- BaCaAu2Bi2 (P-3m1): PET-MAD-S 1.6 (machine-learned potential) (remark: without LO-TO splitting) highest zone-center phonon 168 cm⁻¹
- bismuthinite (bismuth sulfide), +3.6% [010]/[100] shear strain: r2SCAN+D3(BJ) (remark: without LO-TO splitting) highest zone-center phonon 307 cm⁻¹